DFT results

Q: What does DFT (PBEsol) give for SnSi3Ge4 [P-43m, #215]?
A: The ΔH_mix relative to SiGe (F-43m) and SnGe (F-43m) is 36.57 meV per atom.